DFT results

Formula & Space group & Case & Method & Remark & Result \\
\hline
β-Ga2O3 & C2/m & vacancy of Ga next to a vacancy of O, charge 0, spin 1/2, on the Ga site with 4 O at a mean 1.84 Å and the O site with 3 Ga at a mean 1.91 Å, about Cs symmetry, nucleus: O with 4 Ga at 1.89 to 2.14 Å, 2.71 Å from the atom with the most spin, mean of 2 alike & HSE06 & - & oxygen-17 hyperfine interaction tensor eigenvalue closest to zero -1.02 MHz; oxygen-17 hyperfine interaction tensor eigenvalue with the middle absolute value -1.12 MHz; largest-magnitude principal value of the ¹⁷O hyperfine tensor -13.7 MHz; core-polarization contribution to the ¹⁷O isotropic hyperfine coupling constant 3.17 MHz \\
Pca2₁ HfO$_2$ with Y on 12.5% and Nb on 12.5% of the cation sites & - & zero external stress, single Hf$_{24}$Y$_4$Nb$_4$O$_{64}$ SQS cell, concerted ferroelectric switching via tetragonal geometry & LDA & the same calculation in r2SCAN+rVV10 missed its lab check; real films switch at far lower fields & E$_c$,int from the path's maximum slope, forward direction 11.9 MV/cm; backward intrinsic coercive field (maximum-slope estimate from the switching path) 13.6 MV/cm \\
Ce-doped polar orthorhombic HfO$_2$ (Pca2₁) with Ce on 6.25% of cation sites & - & zero stress, single Hf$_{30}$Ce$_2$O$_{64}$ SQS, homogeneous polarization switching via Pbcm, O ions crossing the cation planes & r²SCAN+rVV10 & - & mean anion displacement relative to the cations 0.709 Å; path-averaged Z* per anion -2.05 e \\
bare Ru(0001) & - & HfCl4 adsorbed on a full inhibitor layer of N,N-dimethylaniline (bound by PhNMe2 → C8H10N* + ½ H2; 1.9 per nm²), 1.57 nm² cell, gas at 10 Pa & transition-state theory on rev-vdW-DF2//r²SCAN+rVV10 & not checked against measurements; with estimated vibrations & log10 of the equilibrium fractional coverage by the intact molecule at 250 °C, ignoring reactions -8.5 \\
oxygen vacancy (V_O) close to the interface between amorphous Al$_2$O$_3$ and amorphous SiO$_2$ & - & a-SiO$_2$ side, 4.7 Å from interface 1, site with 2 Si nearest neighbors & HSE06 & one site in one model & net spin polarization N↑ − N↓ in charge state +1 1 Bohr magnetons; smallest Si-Si interatomic distance across the vacant site (charge state +1) 3.07 Å; maximum on-site spin moment from Hirshfeld partitioning, on Si, charge state +1 0.38 Bohr magnetons \\
aqueous cleavage of the Si-O bond of SiH-O at a corner of the cage Si4O6, whose other corners bear H (a cluster model of hydrogen silsesquioxane) by water (helped by H3PO4) & - & plus 3 explicit H2O, etchant conc. 1 M, proceeding associatively & LC-ωPBE-D3(BJ)/SMD//B3LYP-D4 & this method missed its lab check; a lower path may exist & Gibbs free energy barrier at 25 °C (largest rise from the reactants or any preceding minimum) 54.2 kJ/mol; log10 of the per-bond transition state theory rate in s⁻¹ at 25 °C in 1 M etchant 3.3 \\
gas-phase dissociative ionization e⁻ + SnMe3(NEt2) → SnMe2(NEt2)⁺ + CH3 + 2 e⁻ & - & - & r²SCAN-D4//ωB97X-D3(BJ) & not checked against measurements & thermochemical threshold E$_{th}$(0 K) 8.47 eV \\
the reaction CH3CHCH2* → CH3CHCH* + H* on Al-terminated θ-CuAl2(001) & - & - & harmonic transition-state theory on RPBE//rev-vdW-DF2 & - & log10 k$_f$(200 °C) in s⁻¹ -1.3; log10 k$_f$(300 °C) in s⁻¹ 1.2; log10 k$_f$(400 °C) in s⁻¹ 3.0; log10 of the backward rate constant in site⁻¹ s⁻¹ at 300 °C and unit coverages 1.5; log10 of the probability of reaction per surface impingement from the gas at 300 °C -12.7 \\